Calculated properties

B2GP-PLYP-D3(BJ)//ωB97X-D3(BJ) predicts that e + OsS$_{2}$ → S + OsS+ + 2e (dissociative ionization, gas phase) (remark: not checked against measurements; a ground state's spin is unsure) has an E$_{th}$ (thermochemical, 0 K) of 13.52 eV.
r2SCAN-D4//ωB97X-D3(BJ) predicts that the gas-phase dissociative electron attachment e⁻ + GaCl(OMe) → Ga(OMe) + Cl⁻ (remark: not checked against measurements) has an E$_{th}$ (thermochemical, 0 K) of -1.22 eV.
r2SCAN-D4//ωB97X-D3(BJ) gives the gas-phase dissociative ionization e⁻ + BH(NEtMe) → BH + NEtMe⁺ (rearranged) + 2 e⁻ (remark: not checked against measurements) an E$_{th}$ (thermochemical, 0 K) of 10.28 eV.
r2SCAN-D4//ωB97X-D3(BJ) gives e + CH$_{2}$FBr → H + CHFBr+ + 2e (dissociative ionization, gas phase) an E$_{th}$ (thermochemical, 0 K) of 12.38 eV.